amorphous indium-gallium oxide (2:1 In:Ga), In atom (bonded to 6 O at 2.05 to 2.52 Å), defect-free, melt-quenched sample 8 / LAK on r2SCAN geometries (remark: such values missed their lab check, which had only other elements; a learned potential made the glass) / quadrupole coupling C_Q of ¹¹⁵In: 337 MHz
amorphous indium-zinc oxide (5:1 In:Zn), In atom (bonded to 6 O; 3.15 Å from the defect) at interstitial H (charge -1; as H on metal; nearest metals In at 1.8 Å, Zn at 1.9 Å, In at 2.8 Å, Zn at 2.9 Å and In at 2.9 Å) / HSE06 on r2SCAN geometries (remark: such values missed their lab check, which had only other elements; a learned potential made the glass; usually not the lowest form at this charge) / quadrupole coupling C_Q of ¹¹⁵In: -368 MHz
amorphous In2O3 (a-In2O3), In atom (bonded to 6 O; 3.30 Å from the defect) at interstitial H (charge -1; as H on metal; nearest metals In at 1.8 Å, In at 2.0 Å, In at 2.9 Å, In at 3.1 Å and In at 3.1 Å) / LAK on r2SCAN geometries (remark: such values missed their lab check, which had only other elements; a learned potential made the glass; usually not the lowest form at this charge; includes a lasting rearrangement of the glass) / quadrupole coupling C_Q of ¹¹⁵In: 165 MHz
amorphous multicomponent oxide with In, Ga and Zn cations in a mole ratio of 2:1:3, In atom (bonded to 6 O; 2.52 Å from the defect) at interstitial H (charge -1; as a hydroxyl; nearest metals Zn at 2.5 Å, In at 2.5 Å, Zn at 2.5 Å, Zn at 2.6 Å and In at 2.7 Å) / HSE06 on r2SCAN geometries (remark: such values missed their lab check, which had only other elements; a learned potential made the glass; it may ionize in a larger cell; metals trap two of the electrons, and in HSE06 such forms are almost never as stable as charge +1) / quadrupole coupling C_Q of ¹¹⁵In: 123 MHz
amorphous indium-gallium oxide (3:1 In:Ga), In atom (neighbours O at 2.10, 2.10, 2.21, 2.27 and 2.50 Å; H at 1.84 Å; nearest metal Ga at 3.10 Å; 1.84 Å from the defect) at interstitial H (charge -1; as H on metal; nearest metals In at 1.8 Å, In at 2.3 Å, Ga at 2.4 Å, Ga at 2.6 Å and Ga at 2.9 Å) / LAK on r2SCAN geometries (remark: such values missed their lab check, which had only other elements; a learned potential made the glass; it may ionize in a larger cell; usually not the lowest form at this charge; the sign means little, as η is near 1) / quadrupole coupling C_Q of ¹¹⁵In: -272 MHz / field-gradient asymmetry η: 0.91
amorphous indium-zinc oxide (2:1 In:Zn), In atom (bonded to 5 O; 2.43 Å from the defect) at an O vacancy (charge +2; the missing O was bonded to 4 In and 1 Zn; nearest metals Zn at 2.3 Å, In at 2.4 Å, In at 2.4 Å, In at 2.5 Å and In at 2.8 Å) / LAK on r2SCAN geometries (remark: such values missed their lab check, which had only other elements; a learned potential made the glass; includes a lasting rearrangement of the glass; the sign means little, as η is near 1) / quadrupole coupling C_Q of ¹¹⁵In: -292 MHz
amorphous multicomponent oxide with In, Ga and Zn cations in a mole ratio of 3:2:1, In atom (bonded to 5 O at 2.07 to 2.30 Å) (the highest in coupling of 3 such), defect-free, melt-quenched sample 3 / LAK on r2SCAN geometries (remark: such values missed their lab check, which had only other elements; a learned potential made the glass) / quadrupole coupling C_Q of ¹¹⁵In: 243 MHz
amorphous multicomponent oxide with In, Ga and Zn cations in a mole ratio of 1:4:1, In atom (bonded to 5 O at 2.03 to 2.18 Å), defect-free, melt-quenched sample 6 / LAK on r2SCAN geometries (remark: such values missed their lab check, which had only other elements; a learned potential made the glass) / quadrupole coupling C_Q of ¹¹⁵In: 131 MHz
amorphous multicomponent oxide with In, Ga and Zn cations in a mole ratio of 3:1:2, In atom (bonded to 5 O; 3.68 Å from the defect) at an O vacancy (charge +2; the missing O was bonded to 2 In, 1 Ga and 1 Zn; nearest metals In at 2.0 Å, Ga at 2.1 Å, In at 2.6 Å, Zn at 2.8 Å and Zn at 3.2 Å) / LAK on r2SCAN geometries (remark: such values missed their lab check, which had only other elements; a learned potential made the glass; includes a lasting rearrangement of the glass) / quadrupole coupling C_Q of ¹¹⁵In: 193 MHz
amorphous multicomponent oxide with In, Ga and Zn cations in a mole ratio of 2:3:1, In atom (bonded to 6 O at 2.16 to 2.28 Å), defect-free, melt-quenched sample 3 / LAK on r2SCAN geometries (remark: such values missed their lab check, which had only other elements; a learned potential made the glass; the sign means little, as η is near 1) / quadrupole coupling C_Q of ¹¹⁵In: 153 MHz
amorphous In-Zn oxide (In:Zn = 1:2), In atom (bonded to 5 O; 3.99 Å from the defect) at an O vacancy with two H 4.1 and 4.2 Å away (charge 0; as two H on metals; the missing O was bonded to 4 In; the metals nearest to the vacant site are In at 2.3 Å, In at 2.6 Å, In at 2.6 Å, In at 2.8 Å and Zn at 3.0 Å) / r2SCAN (remark: such values missed their lab check, which had only other elements; a learned potential made the glass) / quadrupole coupling C_Q of ¹¹⁵In: 227 MHz / field-gradient asymmetry η: 0.36
amorphous multicomponent oxide with In, Ga and Zn cations in a mole ratio of 10:1:1, In atom (bonded to 6 O at 2.14 to 2.28 Å), defect-free, melt-quenched sample 7 / r2SCAN with semicore states (remark: such values missed their lab check, which had only other elements; a learned potential made the glass) / quadrupole coupling C_Q of ¹¹⁵In: 184 MHz
amorphous In-Ga oxide (In:Ga = 1:1), In atom (bonded to 5 O at 2.04 to 2.25 Å), defect-free, quenched sample 8 / r2SCAN with semicore states (remark: such values missed their lab check, which had only other elements; a learned potential made the glass) / quadrupole coupling C_Q of ¹¹⁵In: 399 MHz
amorphous InGaZnO4 (a-InGaZnO4), In atom (bonded to 5 O; to 6 O without the defect; 2.41 Å from the defect) at an O vacancy holding one H (charge -1; as H on metal; the missing O was bonded to 1 In, 2 Ga and 1 Zn; nearest metals Ga at 1.5 Å, Zn at 1.7 Å, In at 2.4 Å, Ga at 2.5 Å and Ga at 2.9 Å) / r2SCAN (remark: such values missed their lab check, which had only other elements; a learned potential made the glass; it may ionize in a larger cell; metals trap two of the electrons, and in HSE06 such forms are almost never as stable as charge +1) / quadrupole coupling C_Q of ¹¹⁵In: 266 MHz / field-gradient asymmetry η: 0.05
amorphous In-Zn oxide (In:Zn = 1:1), In atom (neighbours O at 2.09, 2.11, 2.22, 2.25, 2.27 and 2.47 Å; nearest metal Zn at 3.12 Å; 3.2 Å from the defect) at interstitial H (charge +1; as a hydroxyl; nearest metals In at 2.6 Å, Zn at 2.6 Å, In at 2.6 Å, In at 2.7 Å and In at 3.2 Å) / HSE06 on r2SCAN geometries (remark: such values missed their lab check, which had only other elements; a learned potential made the glass) / quadrupole coupling C_Q of ¹¹⁵In: 317 MHz / field-gradient asymmetry η: 0.86
amorphous multicomponent oxide with In, Ga and Zn cations in a mole ratio of 4:1:1, In atom (bonded to 5 O; 2.69 Å from the defect) at interstitial H (charge -1; as a hydroxyl; nearest metals In at 2.6 Å, In at 2.7 Å, In at 2.8 Å, Zn at 3.2 Å and In at 3.2 Å) / LAK on r2SCAN geometries (remark: such values missed their lab check, which had only other elements; a learned potential made the glass; it may ionize in a larger cell; metals trap two of the electrons, and in HSE06 such forms are almost never as stable as charge +1) / quadrupole coupling C_Q of ¹¹⁵In: 189 MHz